Computed values

| Crystal | Symmetry | Theory | Result | measured |
|---|---|---|---|---|
| CsCl-type CoHf | - | PBE | density 12.52 g/cm³; average nearest-neighbor distance 2.735 Å; lattice constant a 3.158 Å; mean distance d_avg of the 8 nearest atoms from the Hf site 2.735 Å | a = 3.165 Å (primitive cubic, powder, mechanically alloyed) |
| HfZnSi2O7 | C2 | PBEsol | density 5.411 g/cm³; average nearest-neighbor distance 1.704 Å; lattice constant a 6.540 Å; unit-cell parameter b 8.382 Å; c-axis length 4.759 Å; lattice angle β of the conventional cell 104.2 deg | - |